Computed values

At the DFT-LDA level, Rb3ClBr2 (P-3m1) shows a directionally averaged hole effective mass (harmonic mean) of 1.755 m₀. At the mBEEF level, intermetallic Sr2PdGa3 (Pmm2) shows a DOS within ~0.2 eV of E_F of 0.570 states/eV per atom. At the HISS level, Re6AlGe (Pm-3) shows a DOS within ~0.2 eV of E_F of 0.603 states/eV per atom, a VRH shear modulus G of 119.2 GPa, a VRH-averaged elastic modulus E of 320.7 GPa, a C11 of 615.6 GPa, a C12 of 209.2 GPa and a C44 of 82.18 GPa. At the DFT-LDA level, InAl3P3Sb (Pmm2) (remark: doubtful) shows an electron effective mass of 0.29 m₀. At the G0W0+BSE level, MgB2GeN4 (I-42m) (+2.4% uniaxial strain along [100], other dimensions held) shows a 589 nm refractive index with excitonic contributions included of 2.292. According to DFT (PBEsol), NaLa2FeO6 (sodium lanthanum iron oxide) (R-3) has a lowest ω_opt(Γ) (< 0 if imaginary) of 87.14 1/cm. At the DFT (PBEsol) level, Mg3HgTe4 (magnesium mercury telluride) (P-43m) (at 2 GPa) (remark: without LO-TO splitting) shows a highest phonon wavenumber at q = 0 (without LO–TO splitting) of 281 1/cm. At the DFT (PBEsol) level, AuRbClF2 (C2/m) (remark: doubtful) shows a static dielectric constant ε_0 of 5.5.